Calculated properties

Q: What does vdW-DF-cx give for TaMo3S7Te [Cm] (-1.5% (100) biaxial strain, out-of-plane dimension fixed)?
A: The energy relative to the unstrained cell is 6.664 meV/atom and the mean in-plane stress, positive in tension is -3.824 GPa.

Task: estimate the DFT (PBEsol) result for Li4NiPdAs4 [C2/m].
Answer: shortest distance from Ni to its first shell of neighbours 2.371 Å and longest distance from Ni to its first shell of neighbours 2.742 Å

Q: What does DFT (PBE) give for matlockite-type BaFCl [P4/nmm] (at 1 GPa)?
A: The calculated band gap is 5.4 eV.

Q: What does DFT (PBEsol) give for InGa2Al3N6 [P3m1] (+3.38% shear deformation between [1-100] and [0001])?
A: The mean distance to the nearest neighbour is 1.925 Å, the shortest distance from Ga to its first shell of neighbours is 1.927 Å and the longest distance from Ga to its first shell of neighbours is 1.961 Å.

Task: estimate the DFT (LDA) result for MoGeSi [I4mm] (+1.5% uniaxial deformation along [001]).
Answer: calculated band gap 0.0 eV

Q: What does rev-vdW-DF2 give for MnBi2Se2Te2 [R3m] (+1% isotropic strain within the (0001) plane)?
A: The largest spin moment on one atom is 4.211 μB, the energy relative to the unstrained cell is 1.260 meV/atom and the mean in-plane stress, positive in tension is 0.730 GPa.

Task: estimate the Stillinger-Weber (force field) result for CdZnSe2 [R3m] (+1.5% isotropic strain within the (0001) plane).
Answer: lowest optical phonon at the zone centre (negative if imaginary) 72.21 cm⁻¹

Q: What does MACE-MPA-0 (machine-learned potential) give for CaTiO2Se [P4/mmm] (remark: without LO-TO splitting)?
A: The top optical phonon is 387 cm⁻¹.

Task: estimate the DFT (PBE) result for K2Se5 [P2_12_12_1] (remark: doubtful: the k-points may have missed a band edge, or a crossing of bands).
Answer: mean electron mass 0.92 electron masses

Q: What does DFT (PBE) give for Sn2Ge3SiN8 [C2] (+3.6% (001) biaxial strain, out-of-plane dimension fixed)?
A: The energy relative to the unstrained cell is 36.55 meV/atom and the mean in-plane stress, positive in tension is 12.40 GPa.

Task: estimate the DFT (PBEsol) result for PtNi3SiGe3 [Pm] (-1.6% uniaxial deformation along [001]).
Answer: volume 14 Å³ per atom

Task: estimate the DFT (PBE) result for GeS2 [Pa-3] (constrained to the SnS2 lattice) (remark: without LO-TO splitting).
Answer: top optical phonon 183 cm⁻¹

Q: What does DFT (PBEsol) give for paraelectric LiTaO3 (external pressure of 4 GPa)?
A: The change in volume is -2.336 %.

Task: estimate the DFT (PBE) result for C15 LuFe2 [Fd-3m] (FM state).
Answer: energy of formation -0.2 eV per atom

Task: estimate the DFT (PBE) result for skutterudite LaOs4As12.
Answer: volume 19 Å³ per atom

Task: estimate the DFT (r2SCAN) result for HfZrO4 [R-3m].
Answer: calculated band gap 4.0 eV